Simulation summary

We ran r2SCAN on Fe₂Mn₃ (space group P4₁32) and found that its average Bader volume of Mn is 13.1 Å³ and its average Bader volume of Fe is 13.2 Å³.
We ran r2SCAN on Ga₄Zn₃Ca₂Ge (space group P4̄m2) and found that its average interband ε₂ between 800 and 2500 nm is 26.
When the 99Ru Mössbauer spectrum of V6MnRu (space group Amm2) is calculated with r2SCAN, the chemical isomer shift of Ru relative to ruthenium metal is 0.30 mm/s, the signed quadrupole coupling constant (QCC) of Ru is -0.17 mm/s, the electric field gradient Vzz at Ru is -2.23 ×10²¹ V/m² and the asymmetry parameter of the electric field gradient at Ru is 0.18.
When LaBa₂LiTe₄ (space group P2/m) is calculated with r2SCAN+rVV10, the volume per atom is 37.5 Å3/atom.
We ran r2SCAN on SrAu4Al8Si (space group P4mm) and found that its volume per atom is 18.9 Å3/atom.
When C₁₃H₁₁NO₃S (space group P1̄) is calculated with r2SCAN+rVV10, the per-atom electron population of the occupied N(2p) states is 4.1, the band center ε_2p − E_VBM of occupied N states is -5.33 eV, the per-atom electron population of the occupied S(3p) states is 1.6 and the band center ε_3p − E_VBM of occupied S states is -7.22 eV.
When La2Pt3AgAs4 (space group P-4m2) is calculated with r2SCAN, the plasma frequency ωp is 3.41 eV, the rms Fermi velocity ⟨v_F²⟩^(1/2) is 5.80 ×10⁵ m/s, the ρ·λ is 26.3 ×10⁻¹⁶ Ω m², the lowest Drude plasma frequency is 2.41 eV, the largest intraband plasma frequency is 3.81 eV and the best-axis ρλ is 21.0 ×10⁻¹⁶ Ω m².
When PbZr(PO4)2 (space group C2/m) is calculated with r2SCAN shifted to the HSE06 gap+SOC, the direct absorption onset at α = 1 μm⁻¹ is 5.50 eV, the computed absorption onset relative to the band gap is 0.12 eV, the direct absorption onset at α = 10 μm⁻¹ is 5.56 eV, the direct absorption coefficient at 589 nm is 0.00 per μm and the maximum theoretical PV efficiency for a 0.5-micrometer-thick absorber (direct absorption only) is 0.0 %.